Calculated properties

At the r2SCAN+rVV10 level, Fm-3m KBr(100) on Cmce P(010) shows an ideal work of separation (W$_{sep}$) of 0.239 J/m^2, a minimum distance across the interface d$_{min}$ of 3.55 Å and a potential step due to the interface dipole of -0.270 eV.